DFT-r2SCAN gives orthorhombic CeGdPt in Pnma, No. 62 an E_f of -0.85 eV/atom.

DFT-r2SCAN gives orthorhombic Ti₂Si₃O₁₀ in Fdd2, No. 43 an E_f of -3.03 eV/atom.

DFT-r2SCAN predicts that VO in P63/mmc has an E_f of -1.97 eV/atom. In experiments on VO (face-centred cubic, Fm-3m), the formation enthalpy is -431.8 kJ/mol, or -2.238 eV/atom (298 K).

DFT-r2SCAN predicts that tetragonal TiV₂H₆ in I4/mmm, No. 139 has an E_f of -0.35 eV/atom.

LAK predicts that orthorhombic K₂Mg₃SiP₄ in C222, No. 21 has an E_f of -0.68 eV/atom.

DFT-PBEsol gives cubic PtGaAl in F-43m, No. 216 an E_f of -0.73 eV/atom.

DFT-r2SCAN gives Li3Hg in I4/mmm an E_f of -0.28 eV/atom.

DFT-PBE gives cubic LiScIrSb in F-43m, No. 216 an E_f of -0.79 eV/atom.

DFT-PBEsol predicts that γ′-Fe₃PtN has an E_f of -0.21 eV/atom.

r2SCAN+D4 predicts that orthorhombic P₄Se₂S₂ in Cmc2₁, No. 36 has an E_f of -0.07 eV/atom.

r2SCAN+U predicts that triclinic Ni₇Ti₂O₁₁ in P-1, No. 2 has an E_f of -1.81 eV/atom.

DFT-r2SCAN predicts that orthorhombic BaBOF₃ in Ama2, No. 40 has an E_f of -3.53 eV/atom.